DFT results

harmonic transition-state theory on r2SCAN+rVV10//rev-vdW-DF2 predicts that the reaction CH3CH(CH3)OH* → CH3C(CH3)OH* + H* on Ru(0001) precovered with 1.3 dmpd per nm² (1.59 nm² cell, dmpd: 2,4-dimethylpentadienyl) (remark: the same calculation in rev-vdW-DF2 missed its lab check on clean surfaces' barriers; any barrier to entering the layer is left out; may be too fast, as any rise to the separated fragments isn't counted) has a log10(sr) at 300 °C, with sr the reactive sticking coefficient without blocking by the layer of -2.1.